## Hf₅Al₂C₃ (#166)
PBEsol results
magnetic moment per atom: 0.00 μB/atom

## MgHgTe₂ (#122), temperature: 300
Boltzmann equation in r²SCAN+rVV10 results
average κ_lat (r2SCAN+vdW, 300 K): 0.70 W/mK
smallest eigenvalue of the κ_L tensor at 300 K (r2SCAN-BTE): 0.69 W/mK
ratio of largest to smallest principal lattice thermal conductivity at 300 K from the phonon Boltzmann equation at the r²SCAN level: 1.04
mean ratio of phonon line width to phonon frequency at 300 K (DFT-BTE, r2SCAN): 4.97 %
off-diagonal fraction κ_OD/κ_L at 300 K (BTE, r2SCAN): 12.38 %

## MgRhSn₂ (#136)
r2SCAN results
magnetic moment per atom: 0.00 μB/atom

## rhombohedral BiAlO3 (R3c)
HSE06 results
calculated smallest direct gap: 4.09 eV

## Y₃In₅O₁₂ (#230)
r2SCAN results
four-phonon contribution to the total scattering rate of heat-carrying phonons at 300 K (BTE, r2SCAN): 5.0 %

## Cd₂SiS₄ (#82), temperature: 600, bands: hse06, carriers: electrons, doping: 19
r²SCAN's bands fitted to HSE06's (with spin-orbit coupling) results
E_g of the adopted band structure in HSE06 with spin-orbit interaction: 3.07 eV

## Mg4HgS5 (R3m)
HSE06 results
a-axis lattice thermal conductivity at 300 K (BTE, HSE06): 10.86 W/mK
κ_lat along the b axis at 300 K from the phonon Boltzmann equation in HSE06: 10.86 W/mK
HSE06 κ_ph(300 K) along the crystallographic c axis from the Peierls–Boltzmann equation: 1.58 W/mK
thermal-conductivity-weighted median phonon mean free path at 300 K from HSE06 BTE calculations: 24.9 nm
orientation-averaged phonon thermal conductivity at 300 K excluding phonon-isotope scattering (BTE with the HSE06 hybrid functional): 8.09 W/mK
relative contribution of four-phonon processes to the scattering of heat-carrying modes at 300 K, from the Boltzmann transport equation with HSE06: 18.2 %

## K₂Cu₂Te₅ (#63)
r²SCAN+rVV10 results
E_form: -0.51 eV atom⁻¹

## BaRh₂Zn₃ (#191), spin-orbit: if heavy
anisotropic Eliashberg theory in r²SCAN results
superconducting transition temperature from anisotropic Eliashberg theory in r2SCAN, including any correction for spin-orbit coupling: 0.0 K

## Na3B7O12 (P-1)
HSE06 results
calculated smallest direct gap: 6.80 eV

## Ir2ZrSi (Pnma)
r2SCAN results
magnetic moment per atom: 0.00 μB/atom

## NbW₃(331) (#225)
r²SCAN+rVV10 results
surface energy per unit area: 3.86 J m-2

## Pd₅Al₆ (#164)
r²SCAN, quasi-harmonic to first order results
α_V/3 at 300 K (r2SCAN): 12.1 ppm/°C
average linear thermal expansion coefficient from 300 to 1000 K calculated with r2SCAN: 12.8 ppm/°C
average Grüneisen parameter at 300 K (r2SCAN): 2.12
thermal pressure coefficient αK_T at 300 K calculated with r²SCAN: 5.41 MPa/K

## Ag₂GaAlSe₄ (#82)
phonons at Γ and the response to a field (r²SCAN) results
relative permittivity ε_r (static, AMSET input): 9.4
effective polar-optical-phonon (POP) energy: 27 meV

## Sc₄TaN₅(10-17) (#194)
r2SCAN results
surface energy per unit area: 2.53 J m-2

## Cu₃PSe₂S₂ (#31)
r2SCAN results
ρ: 4.92 g/cm³
energy above the lowest-energy combination of other phases: 19 meV/atom
E_coh per atom: 3.52 eV atom⁻¹

## Sc5Al3 (C2/m)
r2SCAN results
remark: the magnetic order is undecided
magnetic moment per atom: 0.04 μB/atom

## CaPt₂Au₄ (#139)
the Boltzmann equation for a metal (r²SCAN, scaled by Ziman's formula, with PBEsol's spin-orbit correction) results
phonon-limited resistivity at 77 K from the Ziman formula (r2SCAN, including any spin-orbit correction): 5.15 μΩ cm

## Y2MgGe2 (P4/mbm)
r2SCAN results
volume: 22.4 A^3/atom

## Ga2S3 (R-3m)
r2SCAN results
e-ph coupling parameter for 0.1 excess electrons per atom using the r²SCAN functional: 0.43
Allen-Dynes logarithmic average frequency ω_ln for n-type doping of 0.1 carriers per atom, calculated with r2SCAN: 16.3 meV
T_c (anisotropic, r2SCAN, 0.1 e⁻/atom doping): 1.1 K
r2SCAN superconducting T_c for n-type doping of 0.1 electrons/atom: 1.1 K

## LaYO₂(O₂) (#8)
strained cells' stresses (r²SCAN) results
longitudinal modulus C_L as entered in AMSET: 218 GPa

## Ba2GeTe4 (P21/m), gap: G0W0
G0W0 from r²SCAN results
calculated minimum direct G0W0 band gap without excitonic effects: 1.74 eV

## MnFeSi₂ (#4)
r2SCAN results
ρ: 6.10 g/cm³
energy above the lowest-energy combination of other phases: 40 meV/atom
E_coh per atom: 4.60 eV atom⁻¹

## Ni₅O₈ (#166)
r²SCAN+U results
magnetic moment per atom: 0.00 μB/atom

## Er2NiSn6 (Cmmm), (131) surface, no spin
r2SCAN results
surface energy per unit area: 0.90 J m-2

## TlAgO₂ (#166)
r²SCAN+rVV10 results
calculated VBM–CBM gap: 0.00 eV

## Ga₃AlN₄ (#6), temperature: 300
Boltzmann equation in PBEsol results
directionally averaged lattice thermal conductivity κ_l at 300 K from the phonon BTE with PBEsol force constants: 135.90 W/mK
lowest directional κ_L at 300 K from the PBEsol phonon Boltzmann transport equation: 121.71 W/mK
ratio of highest to lowest directional lattice thermal conductivity at 300 K from the Boltzmann transport equation with PBEsol: 1.31
PBEsol-BTE average phonon linewidth normalized by frequency at 300 K: 0.31 %
coherence fraction κ_C/κ_L at 300 K (PBEsol, BTE): 0.06 %

## BiIn₃S₆ (#11)
HSE06 results
volume: 27.6 A^3/atom

## Sr₂CoO₄ (#139)
r2SCAN results
E_form: -2.30 eV atom⁻¹

## KSb₂Se₄(10-1) (#2)
r²SCAN+rVV10 results
E_vac − E_VBM: 4.35 eV

## Cu₂HgSiTe₂S₂ (#5)
strained cells' levels (r²SCAN, without spin-orbit coupling) results
deformation potential Ξ of the conduction band: 5.3 eV

## YTaO₄ (#13), temperature: 300, mass of: Y, mass: 175.0
Boltzmann equation in PET-MAD, on a structure that the potential relaxed and DFT didn't, with Y's mass set to 175 results
direction-averaged lattice thermal conductivity κ_lat at 300 K from the phonon BTE with a machine learning potential and one element's atomic mass altered: 6.71 W/mK
phonon thermal conductivity κ_ph in the best heat-conducting direction at 300 K with the mass of one atomic species altered (Boltzmann transport, machine learning interatomic potential): 8.33 W/mK
smallest principal value of the MLIP-based BTE lattice thermal conductivity tensor at 300 K with the mass of one element artificially altered: 4.64 W/mK
κ_L,max/κ_L,min at 300 K with the mass of one element altered (MLIP, BTE): 1.79
isotopically pure κ_lat at 300 K (orientational average, phonon BTE, machine-learned force field, mass substitution on one element): 6.72 W/mK
MLIP-BTE average phonon linewidth normalized by frequency at 300 K with mass substitution on one element: 1.92 %